Crystal & Space group & System & Functional & Result \\
\hline
InSeBr & P6_3mc & - & HSE06+D3 & calculated smallest direct gap 2.673 eV \\
C6H6In2F2O4 & P-1 & - & r2SCAN+D4 & calculated smallest direct gap 3.560 eV \\
ordered Mg0.5Cd0.5S0.5Se0.5 & R3m & under uniaxial strain of +1.5% in the [0001] direction, other dimensions fixed & HSE06 hybrid DFT & calculated smallest direct gap 2.118 eV; strain energy Es 1.611 meV per atom; uniaxial stress (+ tensile, − compressive) 1.328 GPa \\
CsCaP & P4/nmm & - & HSE06 hybrid DFT & calculated smallest direct gap 2.666 eV; G_VRH 12.73 GPa; Young's modulus (Voigt–Reuss–Hill average) 32.28 GPa; single-crystal elastic constant C11 51.21 GPa; single-crystal elastic constant C12 7.49 GPa; single-crystal elastic constant C13 14.69 GPa \\